DFT results

Q: What does r2SCAN+rVV10 with HSE06 band edges give for InSe(0001) [P$\bar{6}$m2] on an orthorhombic SrCaSn(100) substrate?
A: The valence-band edge of InSe above that of SrCaSn is -1.29 eV and the conduction-band edge of InSe above that of SrCaSn is -0.81 eV.

Task: estimate the DFT-r2SCAN result for Pb in contact with 4H-SiC(000$\bar{1}$).
Answer: specific interfacial energy 2.08 J/m^2

Q: What does r2SCAN+rVV10 with HSE06 band edges give for P-3m1 CaCd2P2(10-11) on I4/mcm SrS2(100)?
A: The valence-band edge of CaCd$_{2}$P$_{2}$ above that of SrS$_{2}$ is 0.87 eV and the conduction-band edge of CaCd$_{2}$P$_{2}$ above that of SrS$_{2}$ is 0.12 eV.

Task: estimate the r2SCAN+rVV10 with HSE06 band edges result for TeO2 on SnS2 (remark: this method failed a lab check: barrier for holes).
Answer: valence-band edge of SnS$_{2}$ above that of TeO$_{2}$ -0.760 eV

Task: estimate the r2SCAN+rVV10 result for I4/m Zr5Te4(110) on Pm-3m SrHg(110).
Answer: work of separation (WoS) 1.04 J/m^2, shortest film–substrate distance 2.97 angstrom and ΔΦ (Zr$_{5}$Te$_{4}$ relative to SrHg) 0.66 eV

Q: What does r2SCAN+rVV10 give for cubic PbSe(100) with a hexagonal WN(10$\bar{1}$0) overlayer?
A: The shortest film–substrate distance is 3.00 angstrom and the interfacial dipole shift is 0.45 eV.

Task: estimate the r2SCAN+rVV10 result for the RuO$_{2}$(100)/Cu$_{3}$Au(111) interface.
Answer: interfacial cleavage energy 1.72 J/m^2, work of adhesion W$_{ad}$ (at most 2γ_metal) 1.72 J/m^2, θ$_{c}$ 87 ° and equilibrium interface separation d$_{eq}$ 1.51 angstrom

Task: estimate the DFT-r2SCAN result for PdSn in contact with CdTe(001).
Answer: specific interfacial energy 0.68 J/m^2